Computed values

| formula | space group | functional | remark | result |
|---|---|---|---|---|
| CaMg2NSb | P4/mmm, No. 123 | DFT (PBEsol) | - | imaginary part of the refractive index at 193 nm 2.100 |
| Hf3S3Se2Te | P3m1, No. 156 | SevenNet-l3i5 (machine-learned potential) | doubtful: it includes the strain energy of another functional's geometry | formation energy per atom -1.36 eV/atom |